[r²SCAN] Cr4GaGeC2 in P63/mmc: calculated energy gap = 0.00 eV